Simulation summary

Within HSE06, the neutral point defect Mo$_{P}$ (site 4 of 7) in trigonal Mo$_{3}$W$_{2}$Ta$_{2}$P$_{7}$ (P3m1, no. 156) (56-atom cell) is found to have a density of states within about 0.4 eV of the Fermi level of 0.278 states/eV per atom.
Within AM05, trigonal Ni$_{2}$ZrLaGe$_{2}$ (P$\bar{3}$m1, no. 164) is found to have a density of states within about 0.4 eV of the Fermi level of 0.612 states/eV per atom.
Within HSE03, the point defect Cu$_{Zn}$ in hexagonal ZnYGe (P6$_{3}$/mmc, no. 194) (1 in 12) is found to have a density of states within about 0.4 eV of the Fermi level of 0.199 states/eV per atom.
Within PBEsol, Y2Pt3AlGe4 (P-4m2) is found to have a density of states within about 0.4 eV of the Fermi level of 0.278 states/eV per atom.